DFT results

We ran mBJ on monoclinic Cd2Sn2AsP3 [C2, monoclinic] and found that its hole effective mass mh* harmonically averaged over directions is 0.207 mₑ.

When cubic ordered Cd0.75Hg0.25O [Pm-3m, cubic] is calculated with rMS-RPBEl, the volume is 13.9 A^3/atom.